B19 TiPd was studied in r²SCAN, where its theoretical density equals 8.25 g/cm^3, its energy above the convex hull of competing phases equals 6 meV/atom, its cohesive energy equals 4.94 eV/atom and its density of states at the Fermi level equals 0.91 per eV per atom.

triclinic NiAsO<sub>3</sub> (P1) was studied in r²SCAN+U, where its theoretical density equals 5.02 g/cm^3 and its energy above the convex hull of competing phases equals 55 meV/atom.

Within r²SCAN+U, monoclinic Mn<sub>3</sub>Sn(PO<sub>4</sub>)<sub>4</sub> (Pm) is found to have a theoretical density of 3.84 g/cm^3 and an energy above the convex hull of competing phases of 30 meV/atom.

Within r²SCAN+rVV10, orthorhombic AgGaTeSe (I2<sub>1</sub>2<sub>1</sub>2<sub>1</sub>) is found to have a theoretical density of 5.86 g/cm^3, an energy above the convex hull of competing phases of 15 meV/atom and a cohesive energy of 3.25 eV/atom.

Within r²SCAN, tetragonal Fe<sub>4</sub>Zn<sub>5</sub> (I4/mmm) is found to have a theoretical density of 7.92 g/cm^3, an energy above the convex hull of competing phases of 13 meV/atom, a cohesive energy of 2.90 eV/atom and a density of states at the Fermi level of 0.40 per eV per atom.

tetragonal HfO<sub>2</sub> was studied in r²SCAN+rVV10, where its theoretical density equals 10.61 g/cm^3, its energy above the convex hull of competing phases equals 41 meV/atom and its cohesive energy equals 7.95 eV/atom. As measured, HfO2 (monoclinic, P21/c) has a cohesive energy of 7.6959 eV per atom (0 K). As measured, HfO2 (phase not stated) has a density of 10.2 g/cm³.

Within r²SCAN, tetragonal Fe<sub>2</sub>Ni<sub>5</sub>Al (P4/mmm) is found to have a theoretical density of 8.07 g/cm^3, an energy above the convex hull of competing phases of 23 meV/atom, a cohesive energy of 4.77 eV/atom and a density of states at the Fermi level of 0.59 per eV per atom.

Within r²SCAN, Sc5As4Te (Immm) is found to have a theoretical density of 5.04 g/cm^3, an energy above the convex hull of competing phases of 31 meV/atom, a cohesive energy of 4.94 eV/atom and a density of states at the Fermi level of 0.21 per eV per atom.

Ag2MgSnTe4 (I-42m) was studied in r²SCAN+rVV10, where its theoretical density equals 5.46 g/cm^3, its energy above the convex hull of competing phases equals 42 meV/atom and its cohesive energy equals 3.04 eV/atom.

InZr3N2 (P63/mmc) was studied in r²SCAN, where its theoretical density equals 7.39 g/cm^3, its energy above the convex hull of competing phases equals 26 meV/atom, its cohesive energy equals 6.28 eV/atom and its density of states at the Fermi level equals 0.48 per eV per atom.

Th2S3-type Ti<sub>2</sub>O<sub>3</sub> was studied in r²SCAN, where its theoretical density equals 5.31 g/cm^3, its energy above the convex hull of competing phases equals -19 meV/atom and its cohesive energy equals 6.73 eV/atom. Measurements on Ti2O3 (R-3c) find a cohesive energy of 6.641 eV per atom (heats of formation). Measurements on Ti2O3 (trigonal, R-3c) find a density of 4.6 g/cm³.

tetragonal Al<sub>2</sub>IrO<sub>6</sub> (P4<sub>2</sub>/mnm) was studied in r²SCAN, where its theoretical density equals 6.67 g/cm^3, its energy above the convex hull of competing phases equals 41 meV/atom, its cohesive energy equals 5.60 eV/atom and its density of states at the Fermi level equals 0.12 per eV per atom.

rhombohedral Ga<sub>2</sub>Ti<sub>5</sub>N<sub>3</sub> (R-3m) was studied in r²SCAN, where its theoretical density equals 5.72 g/cm^3, its energy above the convex hull of competing phases equals 13 meV/atom, its cohesive energy equals 5.79 eV/atom and its density of states at the Fermi level equals 0.56 per eV per atom.

Ti3Pt (Pm-3n) was studied in r²SCAN, where its theoretical density equals 8.82 g/cm^3, its energy above the convex hull of competing phases equals -117 meV/atom, its cohesive energy equals 5.63 eV/atom and its density of states at the Fermi level equals 0.71 per eV per atom.

Within r²SCAN, cubic CaPo (Fm-3m) is found to have a theoretical density of 5.92 g/cm^3, an energy above the convex hull of competing phases of -428 meV/atom and a cohesive energy of 3.77 eV/atom. When CaPo (Fm-3m) is measured, the density is 6.04 g/cm³ (halite type).

Fe3Si (Fm-3m) was studied in OFR2, where its theoretical density equals 7.64 g/cm^3 and its density of states at the Fermi level equals 0.67 per eV per atom. In experiments on Fe3Si (Fm-3m), the density is 7.182 g/cm³ (D0_3, X-ray).

Within r²SCAN, tetragonal Zn<sub>2</sub>OSe (I-42d) is found to have a theoretical density of 5.71 g/cm^3, an energy above the convex hull of competing phases of 102 meV/atom and a cohesive energy of 3.22 eV/atom.

Within r²SCAN, tetragonal Zn<sub>2</sub>SnSe<sub>4</sub> (I-4) is found to have a theoretical density of 5.23 g/cm^3 and a cohesive energy of 2.98 eV/atom.

Within r²SCAN+rVV10, chalcopyrite ZnSnAs<sub>2</sub> (I-42d) is found to have a theoretical density of 5.55 g/cm^3, an energy above the convex hull of competing phases of -96 meV/atom and a cohesive energy of 3.05 eV/atom. In the lab, ZnSnAs2 (I-42d) shows a density of 5.53 g/cm³ (298 K, pycnometry).

Within r²SCAN, monoclinic La<sub>2</sub>B<sub>2</sub>C<sub>3</sub> (C2/m) (NM calculation) is found to have a theoretical density of 4.88 g/cm^3 and a cohesive energy of 6.57 eV/atom.

Within r²SCAN, monoclinic TaWO<sub>5</sub> (C2/c) is found to have a theoretical density of 8.71 g/cm^3, an energy above the convex hull of competing phases of 91 meV/atom and a cohesive energy of 6.86 eV/atom.

GeI2Cl2 (C2/c) was studied in r²SCAN+rVV10, where its theoretical density equals 3.65 g/cm^3, its energy above the convex hull of competing phases equals 15 meV/atom and its cohesive energy equals 2.63 eV/atom.

anti-Ruddlesden-Popper Sr<sub>4</sub>P<sub>2</sub>O (I4/mmm) was studied in r²SCAN, where its theoretical density equals 3.85 g/cm^3, its energy above the convex hull of competing phases equals -30 meV/atom and its cohesive energy equals 4.18 eV/atom.

Na2SiP2 (Ibam) was studied in r²SCAN+rVV10, where its theoretical density equals 2.11 g/cm^3, its energy above the convex hull of competing phases equals -43 meV/atom and its cohesive energy equals 3.35 eV/atom.